First-principles data

r2SCAN with spin–orbit coupling predicts that CaBi2TiO6 [R3] has a spin-splitting energy ΔE (VB) of 28 meV and a CB spin splitting of 400 meV.

r2SCAN with spin–orbit coupling predicts that Ta2NbO7F [Cmmm] has a spin-splitting energy ΔE (VB) of 0.00 meV, a VB spin-splitting coefficient α of 0.00 eV Å, a CB spin splitting of 0.00 meV and a conduction-band spin-splitting constant α of 0.00 eV Å.

r2SCAN with spin–orbit coupling predicts that FrCuCl2 [Cmcm] has a spin-splitting energy ΔE (VB) of 0.00 meV, a VB spin-splitting coefficient α of 0.00 eV Å, a CB spin splitting of 0.00 meV and a conduction-band spin-splitting constant α of 0.00 eV Å.

r2SCAN with spin–orbit coupling gives zirconium(IV) sulfide (ZrS2) [C2/m] a spin-splitting energy ΔE (VB) of 0.00 meV, a VB spin-splitting coefficient α of 0.00 eV Å, a CB spin splitting of 0.00 meV and a conduction-band spin-splitting constant α of 0.00 eV Å.